First-principles data

- Sc3Ni3In (space group Cmcm): r²SCAN hyperbolic window width 0.00 eV, average imaginary part of the interband relative permittivity (800–2500 nm) 41
- orthorhombic Hf₃Rh₂CuGaAl₂ (space group Amm2, orthorhombic): r²SCAN (remark: metallic, and in good metals electrons carry most of the heat) bulk/shear modulus ratio 2.06, longitudinal wave speed cL 5.05 km/s, transverse speed of sound 2.74 km/s, Debye sound velocity vD 3.06 km/s, Debye characteristic temperature 357 K, minimum lattice thermal conductivity κ_min 0.90 W m-1 K-1
- ZrNi2Rh (space group P4/mmm): r²SCAN net magnetic moment μ 0.2 μ_B/atom
- rhombohedral SbSe₂ (space group R-3m, rhombohedral): r²SCAN+rVV10 density of states at the Fermi level 0.63 per eV per atom